DFT results

When the CsCl-type YbIn(111)/paraelectric BaAl<sub>2</sub>O<sub>4</sub>(0001) interface is calculated with r2SCAN+rVV10 with HSE06 band edges (remark: this method failed a lab check: a barrier's change between two metals on one substrate), the E<sub>c</sub> − E<sub>F</sub> at the interface is 0.398 eV and the E<sub>F</sub> − E<sub>v</sub> at the interface is 5.24 eV.
When the ML GaS/Bi(01-12) interface is calculated with r2SCAN+rVV10 with HSE06 band edges (remark: this method failed a lab check: a barrier's change between two contacts, against spectra), the E<sub>c</sub> − E<sub>F</sub> at the interface is 0.617 eV and the E<sub>F</sub> − E<sub>v</sub> at the interface is 2.66 eV.
We ran r2SCAN+rVV10 with HSE06 band edges on the fcc Ag(111)/aragonite-type LaBO<sub>3</sub>(100) interface, coincidence cell 2 (remark: this method failed a lab check: a barrier's change between two metals on one substrate) and found that its E<sub>c</sub> − E<sub>F</sub> at the interface is 3.17 eV and its E<sub>F</sub> − E<sub>v</sub> at the interface is 3.57 eV.
We ran r2SCAN+rVV10 on Fm-3m RbBr(100) on P63mc CdS(10-10), fit 2 and found that its separation work is 0.284 J/m², its shortest distance across the interface is 2.79 Å and its interface dipole is -1.27 eV.